Q: What does DFT (r2SCAN) give for HfGeSi$_{2}$O$_{8}$ (I$\bar{4}$m2)?
A: The direction-averaged hole mass m$_{h}$ (harmonic mean) is 1.973 mₑ and the maximum phonon frequency at Γ (simulation cell) is 1091 cm-1.

Task: estimate the PBE+D3(BJ) result for AgGaBr$_{4}$ (Cmcm) (remark: doubtful).
Answer: direction-averaged hole mass m$_{h}$ (harmonic mean) 2.079 mₑ

Q: What does DFT (PBE) give for Zn$_{2}$SiGeAs$_{4}$ (I$\bar{4}$)?
A: The direction-averaged hole mass m$_{h}$ (harmonic mean) is 0.077 mₑ, the Hill shear modulus is 39.77 GPa, the E$_{VRH}$ is 98.80 GPa, the maximum phonon frequency at Γ (simulation cell) is 367.1 cm-1, the formation energy referenced to the I$\bar{4}$2d phases of ZnGeAs$_{2}$ and ZnSiAs$_{2}$ is 0.223 meV/atom and the Poisson's ratio (Voigt–Reuss–Hill average) is 0.242.

Task: estimate the DFT (PBE) result for MgCd$_{3}$S$_{2}$Te$_{2}$ (R3m) (remark: doubtful: the gap is so narrow that the bands may be inverted).
Answer: direction-averaged hole mass m$_{h}$ (harmonic mean) 0.228 mₑ

Q: What does DFT (PBEsol) give for InGaAl2Sb4 (Cm)?
A: The direction-averaged hole mass m$_{h}$ (harmonic mean) is 0.078 mₑ, the Hill shear modulus is 26.94 GPa, the E$_{VRH}$ is 68.60 GPa, the Poisson's ratio (Voigt–Reuss–Hill average) is 0.273 and the hardness (Vickers, empirical estimate) is 4.067 GPa.

Q: What does r2SCAN+D3(BJ) give for TiBr$_{2}$Cl$_{2}$ (C2) (remark: doubtful)?
A: The direction-averaged hole mass m$_{h}$ (harmonic mean) is 1.758 mₑ.

Task: estimate the DFT (PBE) result for HfSnSiGeO8 (Cmm2).
Answer: direction-averaged hole mass m$_{h}$ (harmonic mean) 1.636 mₑ, Hill shear modulus 113.6 GPa, E$_{VRH}$ 289.2 GPa, maximum phonon frequency at Γ (simulation cell) 797.7 cm-1, formation energy referenced to the Cmmm phases of Sn$_{2}$SiGeO$_{8}$ and Hf$_{2}$SiGeO$_{8}$ 9.618 meV/atom and Poisson's ratio (Voigt–Reuss–Hill average) 0.273

Task: estimate the rSCAN result for Bi$_{2}$SnGeO$_{7}$ (Imma).
Answer: direction-averaged hole mass m$_{h}$ (harmonic mean) 1.818 mₑ

Q: What does PBE+D3(BJ)+U give for Mg$_{2}$CdZn$_{3}$S$_{3}$Se$_{3}$ (P31m)?
A: The direction-averaged hole mass m$_{h}$ (harmonic mean) is 0.490 mₑ and the formation energy referenced to the P3m1 phases of MgZnSSe and CdZnSSe is -1.619 meV/atom.

Task: estimate the rev-vdW-DF2 result for a sheet of MgPbO2 (P4mm) (2 layers) (remark: doubtful).
Answer: direction-averaged hole mass m$_{h}$ (harmonic mean) 0.821 mₑ

Task: estimate the rev-vdW-DF2 result for CdHgZn$_{3}$S$_{5}$ (R3m).
Answer: direction-averaged hole mass m$_{h}$ (harmonic mean) 0.332 mₑ

Task: estimate the DFT (PBEsol) result for Al$_{6}$WO$_{12}$ (R$\bar{3}$) (remark: doubtful).
Answer: direction-averaged hole mass m$_{h}$ (harmonic mean) 0.976 mₑ

Task: estimate the DFT-LDA result for a sheet of Ga2TeSe (P63mc) (2 layers).
Answer: direction-averaged hole mass m$_{h}$ (harmonic mean) 0.198 mₑ

Q: What does DFT (PBE) give for a 2D sheet of rhombohedral WS$_{2}$ (3L)?
A: The direction-averaged hole mass m$_{h}$ (harmonic mean) is 0.777 mₑ.

Q: What does DFT-LDA give for a 2D sheet of Hf$_{2}$Zr$_{2}$S$_{5}$Se$_{3}$ (Cm) (2L)?
A: The direction-averaged hole mass m$_{h}$ (harmonic mean) is 0.173 mₑ.

Q: What does r2SCAN+D3(BJ) give for a 2D sheet of WMoS$_{2}$Se$_{2}$ (Cm) (1-layer slab)?
A: The direction-averaged hole mass m$_{h}$ (harmonic mean) is 0.491 mₑ.

Q: What does DFT (r2SCAN) give for GaB$_{3}$As$_{4}$ (P$\bar{4}$3m)?
A: The direction-averaged hole mass m$_{h}$ (harmonic mean) is 0.198 mₑ and the formation energy referenced to the F$\bar{4}$3m phases of BAs and GaAs is 188.7 meV/atom.

Task: estimate the DFT (PBEsol) result for monoclinic Li$_{2}$CO$_{3}$ (remark: doubtful).
Answer: direction-averaged hole mass m$_{h}$ (harmonic mean) 5.432 mₑ

Task: estimate the r2SCAN+D3(BJ)-ATM result for a 2D sheet of 3R-MoS$_{2}$ (R3m) (2L).
Answer: direction-averaged hole mass m$_{h}$ (harmonic mean) 1.104 mₑ

Task: estimate the r2SCAN+rVV10 result for α-Bi$_{2}$Te$_{3}$.
Answer: direction-averaged hole mass m$_{h}$ (harmonic mean) 0.159 mₑ
Measurements on it find a hole mass of 0.2 m_e (300 K).

Task: estimate the DFT (PBE) result for ordered Mg$_{0.5}$Zn$_{0.5}$Se (P3m1).
Answer: direction-averaged hole mass m$_{h}$ (harmonic mean) 0.355 mₑ, Hill shear modulus 19.83 GPa, E$_{VRH}$ 52.56 GPa, elastic stiffness constant C$_{11}$ 78.26 GPa and elastic stiffness constant C$_{12}$ 38.77 GPa

Q: What does DFT (r2SCAN) give for MgGeTiSnO$_{6}$ (R3)?
A: The direction-averaged hole mass m$_{h}$ (harmonic mean) is 2.139 mₑ and the formation energy referenced to the R3 phases of MgGeSn$_{2}$O$_{6}$ and MgGeTi$_{2}$O$_{6}$ is 1.783 meV/atom.

Task: estimate the DFT (PBE) result for CdHgIn$_{2}$Al$_{2}$O$_{8}$ (Pm) (remark: doubtful).
Answer: direction-averaged hole mass m$_{h}$ (harmonic mean) 2.852 mₑ

Task: estimate the vdW-DF2 result for Pb$_{2}$CaWO$_{6}$ (I4/m).
Answer: direction-averaged hole mass m$_{h}$ (harmonic mean) 1.138 mₑ